{"compound": "gold aluminum sulfide (AuAlS2)", "space_group": "C2/c", "system": "(001) surface plane, slab thickness = 8.8 Å", "method": "GGA-PBEsol", "surface energy [J m⁻²]": 0.40}
{"compound": "(100) Ni6SnTeSe surface", "space_group": "I4mm", "system": "slab thickness = 3.7 Å", "method": "MACE-MPA-0 (machine-learned potential)", "surface energy [J m⁻²]": 1.08}
{"compound": "(001) eta-AuSn4 surface", "space_group": "Ccce", "system": "slab thickness = 9.8 Å", "method": "optB88-vdW", "remark": "doubtful: it includes the strain energy of another functional's geometry", "surface energy [J m⁻²]": 0.48}
{"compound": "IrCo2Cu2Al5", "space_group": "C2/m", "system": "(010) surface, 8.0 Å film", "method": "BLYP", "remark": "doubtful: it includes the strain energy of another functional's geometry", "surface energy [J m⁻²]": 1.31}
{"compound": "barium silver antimonide (BaAg4Sb2)", "space_group": "P42/mnm", "system": "(100) surface plane, slab thickness = 4.2 Å", "method": "WC", "surface energy [J m⁻²]": 0.84}
{"compound": "KGeO6I", "space_group": "P312", "system": "(11-20) surface, 10.1 Å film", "method": "r²SCAN", "surface energy [J m⁻²]": 0.98}
{"compound": "(11-20) Cd4S3Te surface", "space_group": "R3m", "system": "slab thickness = 8.5 Å", "method": "MACE-MPA-0 (machine-learned potential)", "surface energy [J m⁻²]": 0.21}
{"compound": "MgCN2", "space_group": "Pnma", "system": "(010) surface, 6.5 Å film", "method": "r²SCAN", "surface energy [J m⁻²]": 0.76}
{"compound": "Zr-Ni-Au compound Zr2Ni2Au", "space_group": "P4/mbm", "system": "(101) surface plane, slab thickness = 10.4 Å", "method": "r²SCAN", "surface energy [J m⁻²]": 2.00}
{"compound": "Co2Cu5", "space_group": "I4/mmm", "system": "(110) surface, 8.8 Å film", "method": "vdW-DF-cx", "remark": "doubtful: it includes the strain energy of another functional's geometry", "surface energy [J m⁻²]": 2.50}
{"compound": "Zr-Ti-Co-Pd compound ZrTiCoPd", "space_group": "P4mm", "system": "(110) surface plane, slab thickness = 6.3 Å", "method": "PET-OMat-S (machine-learned potential)", "surface energy [J m⁻²]": 1.45}
{"compound": "V-Ir-Al compound V2Ir3Al", "space_group": "P4/mmm", "system": "(110) surface plane, slab thickness = 7.9 Å", "method": "r2SCAN+SOC", "surface energy [J m⁻²]": 2.92}